Within HSE06 hybrid DFT, B on the Si site adjacent to Ge on the Si site in alpha-quartz SiO₂ (P3₂21) (charge 0, spin 1/2, about C1 symmetry, nucleus: O with 1 Ge at 1.77 Å, with the most spin) is found to have an isotropic ¹⁷O hyperfine coupling a of -37.3 MHz, an axial ¹⁷O hyperfine coupling b (A∥ = a + 2b) of -138 MHz, a quadrupole coupling eQVzz/h of ¹⁷O of -14.9 MHz, a field-gradient asymmetry η of 0.78, a net spin on the atom (in its Voronoi cell) of 0.957 electrons and a net s spin on the atom (in its PAW sphere) of 0.012 electrons.
F on the O site adjacent to N on the O site in baddeleyite-type HfO₂ (charge +1, spin 1/2, on the O site with 3 Hf at a mean 2.08 Å and the O site with 3 Hf at a mean 2.08 Å, about C1 symmetry, nucleus: O with 3 Hf at 2.06 to 2.16 Å, 2.75 Å from the atom with the most spin) was studied in r2SCAN on HSE06 geometries (remark: this charge is never the stable one; in a test radical the isotropic part was over 25% off the all-electron value), where its isotropic ¹⁷O hyperfine coupling a equals -5.45 MHz and its axial ¹⁷O hyperfine coupling b (A∥ = a + 2b) equals -4.47 MHz.